Simulation summary

| Formula | Symmetry | Case | Method | Remark | Ionization energy [eV] |
|---|---|---|---|---|---|
| HfZrS$_{2}$Se$_{2}$ | Cm | atomically thin sheet, 3 layers | sX-LDA | doubtful | 6.32 |
| calcium platinum oxide (Ca$_{2}$PtO$_{4}$) | Pbam | (100) face, 8.6 Å film | DFT-HSE06 | - | 5.12 |
| indium selenide (InSe$_{2}$) | C2/m | atomically thin sheet, 1 layer | DFT (LDA) | - | 5.55 |
| magnesium cadmium mercury telluride (MgCd$_{2}$Hg$_{2}$Te$_{5}$) | R3m | (11$\bar{2}$0) face, 4.6 Å film | r²SCAN+D4 | - | 5.53 |
| SnGeSiO$_{6}$ | P312 | (11$\bar{2}$0) face, 9.6 Å film | DFT-r2SCAN | - | 8.12 |
| magnesium mercury sulfide (MgHgS$_{2}$) | Pmc2$_{1}$ | (010) face, 7.0 Å film | vdW-DF | - | 6.07 |
| rubidium lithium rhodium hydride (Rb$_{2}$LiRhH$_{6}$) | P$\bar{3}$m1 | (11$\bar{2}$0) face, 5.9 Å film | DFT (LDA) | - | 4.24 |
| rubidium scandium telluride (RbScTe$_{2}$) | R$\bar{3}$m | (11$\bar{2}$0) face, 6.4 Å film | DFT-HSE06 | - | 4.42 |
| SnSeTe | Pnma | (010) face, 8.1 Å film | DFT-HSE06 | - | 5.21 |
| cesium calcium cadmium sulfide (Cs$_{2}$CaCd$_{2}$S$_{4}$) | C2/m | (010) face, 4.2 Å film | DFT-r2SCAN | - | 4.55 |
| Al6PAs5 | Cm | (010) surface, 12.0 Å film | DFT-HSE06 | - | 5.86 |
| HgZn$_{4}$S$_{3}$Te$_{2}$ | R3m | (11$\bar{2}$0) face, 4.1 Å film | HSE12 | - | 6.47 |